Task: estimate the r2SCAN result for MnNbTi3 (C2/m).
Answer: wavelength (dip in reflectance) 400 nm and reflectance (dip in reflectance) 56 %